{"formula": "fluorinated m-HfO2(-111) slab with 18.3 F atoms per nm² of surface", "case": "surface Hf atom (bonded to 3 O and 4 F, and to O of the adsorbate; 2.1 Å below the adsorbate-free surface's top heavy atom) beside intact adsorbed HCOOH, coverage 0.76 per nm²", "xc": "PBEsol ΔSCF on r2SCAN+rVV10 geometries", "remark": "its lab check passed, but had no case like this; the surface is metastable, as it has a lower form; a bond of the surface opens; less sure for a transition metal in a compound", "XPS chemical shift of Hf 4f7/2 from the substrate component [eV]": 1.02}